DFT results

orthorhombic Ag(AsF<sub>6</sub>)F (space group Imma)
functional: r2SCAN shifted to the HSE06 gap
long-wavelength limit of the optical refractive index n<sub>∞</sub>: 1.60
high-frequency dielectric constant: 2.57
optical constant n at 589 nm: 1.72
Δn (long-wavelength limit): 0.437
589 nm birefringence: 0.690
direct optical absorption onset E<sub>onset</sub> at 1 μm⁻¹: 3.04 eV

trigonal PbVTeO<sub>6</sub> (space group P-31c)
functional: r2SCAN shifted to the HSE06 gap
long-wavelength limit of the optical refractive index n<sub>∞</sub>: 2.11
high-frequency dielectric constant: 4.47
optical constant n at 589 nm: 2.19
Δn (long-wavelength limit): 0.062
589 nm birefringence: 0.086
Abbe value: 16

ScAsTe (space group Pnma)
functional: r2SCAN shifted to the HSE06 gap
long-wavelength limit of the optical refractive index n<sub>∞</sub>: 4.84
high-frequency dielectric constant: 23.4
optical constant n at 589 nm: 4.71
Δn (long-wavelength limit): 0.813
589 nm birefringence: 0.610
direct optical absorption onset E<sub>onset</sub> at 1 μm⁻¹: 0.61 eV

monoclinic PuSeF (space group P2<sub>1</sub>/m)
functional: r2SCAN shifted to the HSE06 gap
long-wavelength limit of the optical refractive index n<sub>∞</sub>: 2.26
high-frequency dielectric constant: 5.11
optical constant n at 589 nm: 2.54
Δn (long-wavelength limit): 0.544
589 nm birefringence: 0.901
direct optical absorption onset E<sub>onset</sub> at 1 μm⁻¹: 2.33 eV